DFT results

Calculations on BaNiO3 (space group R-3m) with r2SCAN+U yield a calculated density of 6.23 g/cm3 and an energy relative to competing phases of 35 meV atom⁻¹.
With HSE06 hybrid DFT, we obtain for Th2Pt2PbSn (space group P-4m2) a calculated minimum vertical gap between the valence and conduction bands of 1.04 eV and a bandgap calculated with spin–orbit coupling (SOC) of 0.75 eV.
Calculations on the (10$\bar{1}$2) facet of TaWC$_{2}$ (space group P6$_{3}$/mmc, No. 194) with r2SCAN meta-GGA yield a workfunction of 4.74 eV.
Calculations on Ca$_{3}$GaO (space group Pm$\bar{3}$m, No. 221) with r2SCAN meta-GGA yield a calculated bandgap of 0.00 eV.
Calculations on the (01$\bar{1}$2) facet of CuZn$_{32}$Se$_{32}$ (space group R3m, No. 160) with r2SCAN meta-GGA (remark: on the first side of (01−12), next to Cu) yield an energy barrier for dissociating gaseous CH$_{4}$ on the surface (r²SCAN) of 0.79 eV, a r²SCAN barrier height ΔE‡ for dissociating adsorbed CH$_{4}$ of 0.88 eV and a r²SCAN transition state energy for dissociative chemisorption of CH$_{4}$ of 0.79 eV.
With r2SCAN+rVV10, we obtain for the (221) facet of Mg$_{2}$CdTe$_{3}$ (space group P4$_{2}$/mmc, No. 131) a surface energy γ of 0.28 J/m^2.
Calculations on the (0001) facet of BaGe$_{3}$ (space group P6$_{3}$/mmc, No. 194) with r2SCAN+rVV10 yield a surface energy γ of 0.51 J/m^2.
With r2SCAN+rVV10, we obtain for GaB4As5 (space group C2) a net spin moment of 0.00 μ_B/atom.
With r2SCAN meta-GGA, we obtain for Ni$_{6}$Hg$_{2}$Cd$_{2}$Zn$_{3}$Al$_{2}$ (space group Cmmm, No. 65) a formation energy from the elements of -0.27 eV per atom.
Calculations on Be12CON6 (space group R-3) with r2SCAN meta-GGA yield a calculated density of 2.67 g/cm3, an energy relative to competing phases of 274 meV atom⁻¹ and an E$_{coh}$ of 5.22 eV per atom.
Calculations on Ra$_{5}$Hg$_{3}$Sb (space group Cmcm, No. 63) with r2SCAN+D4 yield a formation energy from the elements of -0.61 eV per atom.
With HSE06 hybrid DFT, we obtain for Ag5Hg2In5(SO4)12 (space group P2/m) a net spin moment of 0.00 μ_B/atom.
With r2SCAN meta-GGA, we obtain for spinel MgSc$_{2}$Se$_{4}$ an average volume per atom of 24.9 A^3/atom.
Calculations on the (110) surface of LiCuAl (space group Imma) with r2SCAN meta-GGA yield a workfunction of 4.07 eV.
With r2SCAN meta-GGA, we obtain for Hf$_{3}$Co$_{2}$CuInSb$_{2}$ (space group P3m1, No. 156) a net spin moment of 0.00 μ_B/atom.
With r2SCAN+rVV10, we obtain for Sc2Te3 (space group P21/m) a calculated density of 5.23 g/cm3, an energy relative to competing phases of 46 meV atom⁻¹, an E$_{coh}$ of 4.58 eV per atom and a total density of states (TDOS) at E$_{F}$ of 0.04 per eV per atom. When Sc2Te3 (hexagonal) is measured, the density is 5.29 g/cm³ (298 K). When Sc2Te3 (phase not stated) is measured, the cohesive energy is 4.38 eV per atom (heats of formation).
Calculations on the (20-1) surface of Sc2FeGe2 (space group C2/m) with r2SCAN meta-GGA yield a surface energy γ of 1.08 J/m^2.
Calculations on Rb$_{2}$PdGeO$_{4}$ (space group P4$_{2}$/n, No. 86) with r2SCAN meta-GGA yield a net spin moment of 0.00 μ_B/atom.
With r2SCAN+rVV10, we obtain for the (010) facet of NaMg$_{2}$GaTe$_{4}$ (space group Pmn2$_{1}$, No. 31) a valence band maximum below the vacuum level of 5.53 eV.
With r2SCAN+rVV10, we obtain for Be$_{4}$PoSe$_{3}$ (space group Pm, No. 6) an average volume per atom of 18.9 A^3/atom.
With r2SCAN meta-GGA, we obtain for the (10$\bar{1}$1) facet of AgCd$_{26}$Se$_{26}$At (space group R3m, No. 160) a surface energy γ of 0.50 J/m^2.
Calculations on Sc6Ni5 (space group Immm) with r2SCAN meta-GGA yield a net spin moment of 0.00 μ_B/atom.
Calculations on the (11$\bar{2}$1) facet of Ba$_{3}$TiSnS$_{7}$ (space group P6$_{3}$, No. 173) with r2SCAN+rVV10 yield a surface energy γ of 0.65 J/m^2.
With r2SCANh, we obtain for In$_{2}$Ga$_{13}$RhO$_{24}$ (space group P1, No. 1) a bandgap calculated with spin–orbit coupling (SOC) of 2.28 eV, a calculated density of 6.23 g/cm3 and an energy relative to competing phases of 37 meV atom⁻¹.
Calculations on Ta4GaPb2 (space group I4/mmm) with r2SCAN meta-GGA yield a net spin moment of 0.00 μ_B/atom.
With r2SCAN+rVV10, we obtain for Cs$_{3}$Al$_{12}$O$_{5}$N$_{9}$ (space group P$\bar{4}$2m, No. 111) a net spin moment of 0.00 μ_B/atom.
Calculations on the (110) surface of TaMo2O6 (space group P42nm) with r2SCAN+U yield an adsorption energy of CO at a cation site of -1.02 eV.
Calculations on ordered CrSe$_{0.25}$S$_{0.75}$ (space group I4/mmm, No. 139) with r2SCAN+rVV10 yield a formation energy from the elements of -0.83 eV per atom.
Calculations on a Ga-on-Sn substitution (GaSn) in orthorhombic CaSnO$_{3}$ with r2SCAN, against HSE06's band edges yield an acceptor level position above E$_{v}$ of 1.21 eV and a depth of the deepest CTL from the closest band edge of 1.21 eV.
With HSE06 hybrid DFT, we obtain for K$_{2}$Pb$_{2}$Te$_{3}$ (space group I2$_{1}$3, No. 199) a calculated bandgap of 1.38 eV.
With r2SCAN meta-GGA, we obtain for Ga$_{15}$Si$_{2}$N$_{15}$ (space group R3m, No. 160) a net spin moment of 0.00 μ_B/atom.
Calculations on Ta$_{11}$O$_{2}$ (space group P1, No. 1) with r2SCAN meta-GGA yield an elastic shear modulus of 79 GPa and a Young modulus of 213 GPa.